DFT results

Al vacancy near the interface of Al$_{0.25}$Ga$_{0.75}$N strained in-plane to the GaN(0001) lattice, 1.6 Å into the Al0.25Ga0.75N from interface 1, the Ga face, (0001), of GaN against Al0.25Ga0.75N, at a site bonded to 4 N, Fermi level at the VBM of GaN, against fcc Al; HISS (remark: one site in one model; a broken-symmetry spin state; a hybrid's energy for a metal is a doubtful reference; not checked against measurements); defect formation energy E$_f$ for q = +1 8.59 eV
interstitial H near the interface of Al2O3 on Si(001), 0.8 Å into the Si from interface 1, the upper (001) face of Si against Al2O3, bonded to 1 O at charge +1, bonded to 1 Si at charge -1, Fermi level at the VBM of Si, against H2 molecules; HISS (remark: one site in one model; its depth differs with its charge; not checked against measurements); defect formation energy E$_f$ for q = +1 -0.53 eV
Co/Si-terminated CoSi$_2$(110) with adsorbed CH$_2$C(CH$_2$)NCCH$_2$; optB88-vdW//rev-vdW-DF2 (remark: the same calculation in rev-vdW-DF2 missed its lab check); E$_{form}$ (ref. CH$_4$(g), NH$_3$(g), H$_2$(g)) 4.96 eV
BOC(CF$_3$)(CHC(CF$_3$)(O))/Ir(100); optB88-vdW//rev-vdW-DF2 (remark: the same calculation in rev-vdW-DF2 missed its lab check); formation energy with gas-phase BH$_3$, H$_2$O, CH$_4$, HF and H$_2$ molecules as reference 5.34 eV
Hf(cyclo[CCHCHCHCH])Cp(NH)Cl adsorbed on Hf/N-terminated HfN(100); optB88-vdW//rev-vdW-DF2 (remark: the same calculation in rev-vdW-DF2 missed its lab check); E$_{form}$ (ref. Hf(s), CH$_4$(g), HCl(g), NH$_3$(g), H$_2$(g)) 4.10 eV
an interstitial O2 molecule in amorphous In-Zn oxide (In:Zn = 1:5), at a site beside a void where it rests at charge 0 as a triplet O2 molecule, with O bonded to Zn at 2.33 Å, Zn at 2.38 Å, Zn at 2.41 Å, and O bonded to Zn at 2.23 Å, Zn at 2.45 Å, Fermi level at the conduction band minimum, against O2 gas; HSE06 (relaxed in HSE06) (remark: a learned potential made the glass; not checked against measurements, and a related check on crystals missed; without dispersion; one site in one model); E^f (q = -1) 1.22 eV; E^f (q = -2) 1.01 eV
adsorbed SiH$_3$ on tetragonal WSi$_2$(112) (Si termination, Si precoverage 14.5 nm⁻²), slab cell with a surface area of 1.24 nm²; r²SCAN+rVV10//rev-vdW-DF2 (remark: the same calculation in rev-vdW-DF2 missed its lab check on clean surfaces; the surface itself rearranges; the search may have missed a lower arrangement of the layer); E$_f$ (vs. SiH$_4$(g), H$_2$(g)) -1.11 eV
interstitial F in amorphous In-Ga-Zn oxide (In:Ga:Zn = 2:1:3), at a site where it rests at charge -1 as a fluoride ion, with F bonded to Zn at 2.09 Å, In at 2.27 Å, In at 2.37 Å, Fermi level at the conduction band minimum, against ½F2; DD-PBE0 (remark: a learned potential made the glass; not checked against measurements; one site in one model); E^f (q = -1) -3.56 eV